* Rh growth on Rh(211) by thermal ALD, half-cycle A: Rh(CH$_{2}$CHCH$_{2}$)$_{3}$, half-cycle B: H$_{2}$O, doses: 10 Pa for 2 s then 100 Pa for 10 s, with 5 s purges: a mean-field microkinetic model on r²SCAN+rVV10//rev-vdW-DF2 (worse than guessing on published processes) (remark: this model missed its lab check; every site acts as a step edge in the model; the precursor already loosens a ligand as it lands; the model has no sink for the precursor's carbon, so any that stays limits growth; the slab's lower magnetic state isn't used; self-limited growth) net growth per cycle of rhodium at a deposition temperature of 300 °C 1.9 atoms/nm², net growth per cycle of rhodium at a deposition temperature of 400 °C 2.0 atoms/nm²